DFT-PBEsol run on Sr5Ag4Al (P4/mmm) finished: calculated Eg = 0.0 eV
DFT-PBE run on Lu2CaS4 (Fd-3m) finished: me* = 0.50 mₑ
PW91 run on Ti (#191), at 12 GPa finished: N(E) within ~0.2 eV of EF = 0.943 states/eV per atom
SCAN run on K2TiMoO6 (#123), at 15 GPa finished: N(E) within ~0.2 eV of EF = 0.088 states/eV per atom
DFT (LDA) run on Sn4Pb9Si3 (P3m1) (remark: doubtful: it includes the strain energy of another functional's geometry) finished: E_form = 0.3 eV/atom
DFT-PBE run on PbCd2S3 (#9), P1-ordered finished: E_form = -0.5 eV/atom
DFT-PBE run on Ag5CuSn2 (#6), -3% [100] uniaxial strain finished: V/N = 19 Å³ per atom
DFT-PBEsol run on Y2GeSiO7 (#8), ε_biax = -1.5% in the (010) plane finished: calculated Eg = 4.4 eV